Simulation summary

subsurface interstitial O under the N-terminated ε-TaN(10-11) surface, the most weakly bound atom of an adsorbed layer of 4.8 O atoms/nm² (4 per cell), with the others left on the surface, most stable site 2.15 to 4.3 Å deep by RPBE on rescaled rev-vdW-DF2 geometries (remark: the same calculation in rev-vdW-DF2 missed its lab check on pure metals) => energy relative to O on the surface 1.35 eV
O absorbed interstitially just under the Si-terminated PtSi(011) surface, in the b < a < c setting, the most weakly bound of 4 O adatoms per cell (5.1 nm⁻²), in its most stable site up to 2.37 Å beneath the surface, the others remaining adsorbed by r²SCAN+rVV10 on rescaled rev-vdW-DF2 geometries (remark: the same calculation in rev-vdW-DF2 missed its lab check on pure metals; the layer reconstructs the surface, and other reconstructions may be lower; a whole plane shifted sideways, so it may depend on the slab's size; metastable, as a structure with a displaced host atom lies over 1 eV lower) => energy relative to O on the surface 2.99 eV
subsurface interstitial O under the Co/Si-terminated CoSi2(110) surface, the most weakly bound atom of an adsorbed layer of 4.9 O atoms/nm² (4 per cell), with the others left on the surface, most stable site 2.15 to 4.3 Å deep by RPBE on rescaled rev-vdW-DF2 geometries (remark: the same calculation in rev-vdW-DF2 missed its lab check on pure metals) => energy relative to O on the surface 2.47 eV
O absorbed interstitially just under the Si-terminated ZrSi2(021) surface, axes c < a < b, the most weakly bound atom of an adsorbed layer of 9.8 O atoms/nm² (6 per cell), with the others left on the surface, most stable site 2.58 to 5.16 Å deep by r²SCAN+rVV10 on rescaled rev-vdW-DF2 geometries (remark: the same calculation in rev-vdW-DF2 missed its lab check on pure metals) => energy relative to O on the surface 2.07 eV
subsurface interstitial O under the Ru/Si-terminated CsCl-type RuSi(110) surface, the most weakly bound atom of an adsorbed layer of 9.6 O atoms/nm² (7 per cell), with the others left on the surface, most stable site up to 2.15 Å deep by BEEF-vdW on rescaled rev-vdW-DF2 geometries (remark: the same calculation in rev-vdW-DF2 missed its lab check on pure metals; the layer reconstructs the surface, and other reconstructions may be lower; a whole plane shifted sideways, so it may depend on the slab's size; metastable, as a structure with another adatom moved lies lower; reference state: metastable, as a structure with another adatom moved lies lower) => energy relative to O on the surface 0.80 eV